With PBE0-D3(BJ)//ωB97X-D3(BJ), we obtain for the gas-phase reaction Al(CH3CH(CH3)O)(CH3)2 + Si(OOH)(OSiH3)3 → Al(OOSi(OSiH3)3)(CH3)2 + CH3CH(CH3)OH (second reactant: a molecular model of a hydroperoxide; surface modeled: silica) (remark: not checked against measurements; the new group bends back onto the metal, which a surface may not allow) a reaction enthalpy at 298 K of -46.8 kJ/mol.
Calculations on Mn segregated at the Σ5 (210)[001] symmetric tilt grain boundary in fcc Cu (solute on the Cu site 1.1 Å away from the interface plane, boundary area of 0.86 nm² per solute atom) with r²SCAN (remark: this method missed its lab check) yield a segregation energy from a substitutional site in bulk Cu (negative if bound) of 0.11 eV.
With r2SCAN+rVV10, we obtain for coherently strained Ru on Rh(110) a biaxial misfit strain (positive if stretched) (against fcc (110) at the same volume per atom) of 0.5 %.
With r2SCAN on HSE06 geometries, we obtain for the complex formed by silicon-site magnesium and the oxygen vacancy in alpha-quartz SiO<sub>2</sub> (charge -1, spin 1/2, about C1 symmetry, nucleus: O with 1 Si at 1.56 Å and 1 Mg at 1.84 Å, 3.38 Å from the atom with the most spin) a quadrupole coupling eQVzz/h of ¹⁷O of -2.41 MHz and a net spin on the atom (in its Voronoi cell) of 0.023 electrons.
Calculations on an O atom (bonded to C and Si, and to Mo of the surface) of intact adsorbed SiMe3(OMe) on Mo(110), with half a layer of O in threefold hollows (2×1) (coverage 0.89 per nm²) with r2SCAN on r2SCAN+rVV10 geometries (remark: at best metastable, as a reacted form is lower) yield a Bader charge of O (ground state) of -1.36 e, a Bader charge of O (with the core hole, counting its charge) of -0.82 e and an adsorbate's gain of Bader electrons with the core hole (which overstates the charge transfer) of 0.30.
With harmonic transition-state theory on r2SCAN+rVV10//rev-vdW-DF2, we obtain for the reaction Mo((CH3)3CN)(NH2)* → Mo((CH3)3CN)(NH)* + H* on Mo/N-terminated β-Mo2N(001) (remark: the same calculation in rev-vdW-DF2 missed its lab check on barriers; the program warned about an electronic state) a log10 of the forward rate constant in s⁻¹ (200 °C) of 1.9, a log10 of the forward rate constant in s⁻¹ (300 °C) of 3.9, a log10 of the forward rate constant in s⁻¹ (400 °C) of 5.3 and a log10 of the backward rate constant in s⁻¹ (300 °C, per site at unit coverages) of 2.2.
With ωB97M-V//ωB97X-D3(BJ), we obtain for the formation of the C(OH)⁺/OH⁻ ion pair in electron collisions with free C(OH)<sub>2</sub> molecules (remark: not checked against measurements) a thermochemical threshold energy at 0 K of 10.91 eV.
With harmonic transition-state theory on optB88-vdW//rev-vdW-DF2, we obtain for the decomposition of the TaBr adsorbate to Ta and Br adatoms on silicon-terminated TaSi<sub>2</sub>(10-12) (remark: the same calculation in rev-vdW-DF2 missed its lab check on barriers) a log10 of the forward rate constant in s⁻¹ (200 °C) of -2.9, a log10 of the forward rate constant in s⁻¹ (300 °C) of -0.2, a log10 of the forward rate constant in s⁻¹ (400 °C) of 1.7 and a log10 of the backward rate constant in s⁻¹ (300 °C, per site at unit coverages) of 10.8.
Calculations on the dissociation of SiHN(C(CH<sub>3</sub>)(NCH<sub>3</sub>))(CH<sub>3</sub>)* into Me-amd* and SiH* on Ru(10-15) (Me-amd: N,N'-dimethylacetamidinate) with harmonic transition-state theory on RPBE//rev-vdW-DF2 (remark: a lower path, on which other bonds change too, may exist) yield a log10 of the forward rate constant in s⁻¹ (200 °C) of 5.0, a log10 of the forward rate constant in s⁻¹ (300 °C) of 6.5, a log10 of the forward rate constant in s⁻¹ (400 °C) of 7.6 and a log10 of the backward rate constant in s⁻¹ (300 °C, per site at unit coverages) of -3.4.
Calculations on rutile TiO2 with 1 P for Ti and 1 N for O in 8 formula units (lowest arrangement found, stress-free, space group P1) with r2SCAN+rVV10 (remark: not checked against measurements) yield an effective coordination number of Ti of 5.4, a largest displacement of Ti from its ideal site of 0.36 Å, a largest displacement of O from its ideal site of 0.48 Å and a largest displacement of N from its ideal site of 0.39 Å.
Calculations on a single Cl adatom on clean tetragonal W<sub>2</sub>N(001) (β-Mo<sub>2</sub>N structure) with rev-vdW-DF2 (remark: the surface is metastable, as it has a lower form) yield a distance to the nearest W atom (at its lowest site) of 2.53 Å, a height above the clean surface's outermost atom (at its lowest site) of 1.81 Å, a Bader charge (at its lowest site) of -0.60 e and a magnitude of its Hirshfeld spin moment (at its lowest site) of 0.00 μB.
With scalar-relativistic r2SCAN, we obtain for an isolated neutral Co–Ba atom pair (lowest state found, E(AB) − E(A) − E(B)) (remark: not checked against measurements) an interaction energy (0.3 Å apart) of 9135.0 eV, an interaction energy (0.35 Å apart) of 6132.4 eV, an interaction energy (0.4 Å apart) of 4299.9 eV, an interaction energy (0.45 Å apart) of 3042.4 eV, an interaction energy (0.5 Å apart) of 2166.3 eV and an interaction energy (0.6 Å apart) of 1174.0 eV.
With B2GP-PLYP-D3(BJ)//ωB97X-D3(BJ), we obtain for the gas-phase dissociation InH(OtBu) → InH + OtBu (remark: not checked against measurements) a bond dissociation energy at 0 K of 2.00 eV.
Calculations on the gas-phase ion-pair formation e⁻ + TaFCl4 → TaFCl3⁺ + Cl⁻ + e⁻ with r2SCAN-D4//ωB97X-D3(BJ) (remark: not checked against measurements) yield a thermochemical threshold energy at 0 K of 7.53 eV.
With harmonic transition-state theory on RPBE//rev-vdW-DF2, we obtain for the elementary step CH<sub>3</sub>CCCCH<sub>2</sub>* → CH<sub>2</sub>CCCCH<sub>2</sub>* + H* on the Ru/Si-terminated (110) surface of RuSi in the CsCl structure type a log10 of the forward rate constant in s⁻¹ (200 °C) of 4.0, a log10 of the forward rate constant in s⁻¹ (300 °C) of 5.5, a log10 of the forward rate constant in s⁻¹ (400 °C) of 6.6 and a log10 of the backward rate constant in s⁻¹ (300 °C, per site at unit coverages) of 8.3.
Calculations on the etch step *Ir + *F → IrF(g) (the Ir is an adatom, and takes F from the terrace) on Ir(111) with 1.0 F/nm² on the terrace (periodic surface cell, 1.02 nm² in area) with rev-vdW-DF2//r2SCAN+rVV10 (remark: not checked against measurements; another form of the site takes a further ligand with no barrier; its electronic state is in doubt; the saddle may be that of another motion) yield an activation barrier of 0.29 eV and a reverse barrier (from the adsorbed products) of 0.46 eV.
Calculations on an O atom (bonded to 4 In; 3.59 Å from the defect) at interstitial H (charge -1; as H on metal; nearest metals Zn at 1.7 Å, In at 1.8 Å, Zn at 2.7 Å, Zn at 2.8 Å and Zn at 2.8 Å) in amorphous InZnO_x (In/Zn = 1/1) with HSE06 on r2SCAN geometries (remark: such values missed their lab check; a learned potential made the glass; usually not the lowest form at this charge) yield a quadrupole coupling C_Q of ¹⁷O of 2.66 MHz.
Calculations on silicon-site strontium in zinc-blende SiC (charge state +2, 2 unpaired electrons, free-carrier scattering neglected) with PBEsol (partly with r2SCAN force constants) + T-matrix and Boltzmann transport (remark: the same calculation in r2SCAN missed its lab check on dopants that give free carriers; the defect's scattering is probably a little low; leaves out scattering by the defect's spin or reorientation; may not be converged in the phonon mesh; from a small supercell, whose images affect the defect strongly) yield a lattice thermal conductivity at 300 K (1e17 defects/cm³) of 473 W/(m K), a lattice thermal conductivity at 300 K (1e18 defects/cm³) of 438 W/(m K), a lattice thermal conductivity at 300 K (1e19 defects/cm³) of 317 W/(m K) and a lattice thermal conductivity at 300 K (1e20 defects/cm³) of 122 W/(m K).
Calculations on Sb in place of one Rh atom 4.3 Å below the Rh(111) surface with rev-vdW-DF2 yield a height of Sb above the clean surface's top atoms of -4.32 Å, a displacement of Sb from the lattice site of 0.02 Å, a distance from Sb to the nearest Rh of 2.71 Å, a Bader charge of Sb of 0.74 e and a largest displacement of a host atom of 0.10 Å.
With r2SCAN-D4/SMD//B3LYP-D4, we obtain for the breaking of the In-O bond in [In(OH)<sub>3</sub>-OSi(OH)<sub>3</sub>]⁻ (a model cluster for indium silicate) by HF in aqueous solution (explicit solvation by 3 further H2O, 1 mol dm⁻³ etchant, mechanism in which the metal first coordinates the new ligand) (remark: this method missed its lab check; includes the metal's uptake of water; the metal may hold too few waters; forms with a further bridge, which can be much lower, were left out) a Gibbs energy of the product complex relative to the separated reactants (25 °C) of -19.6 kJ/mol.
With ωB97M-V//r2SCAN+rVV10, we obtain for the etch step *GaCl + HCl(g) → *GaCl-Cl + H (on 1 N) (HCl splitting its H-Cl bond) on GaN(0001), with three Cl for every four top Ga atoms (initial d(N–Ga) = 1.93, 1.94, 1.95, 1.98 Å at one N site, 1.05 nm² supercell) (remark: not checked against measurements; the polar slab has an unscreened field) an adsorption energy before reaction (negative if bound) of -0.20 eV and a reaction energy (from the separated reactants to the product) of 0.93 eV.
Calculations on one V atom on free-standing monolayer h-BN with a six-atom hole (one ring) whose 6 rim atoms each carry one H (where it lands, in a periodic sheet of 72 atoms) with HSE06+rVV10 on r2SCAN+rVV10 geometries yield a highest filled level relative to the vacuum (on the atom's side) of -3.53 eV and a lowest empty level relative to the vacuum (on the atom's side) of -2.02 eV.
Calculations on gaseous GeFI3 (name: fluorotriiodogermane) with ωB97M-V//ωB97X-D3(BJ) yield a vertical ionization energy of 9.85 eV.
With r2SCAN-D4//ωB97X-D3(BJ), we obtain for gaseous TiCpBr2 (name: dibromo(cyclopentadienyl)titanium) (remark: not checked against measurements) a vertical ionization energy of 7.49 eV, an adiabatic ionization energy of 7.44 eV, a vertical electron affinity of 1.24 eV, an adiabatic electron affinity of 1.54 eV and an anion vertical detachment energy of 1.77 eV.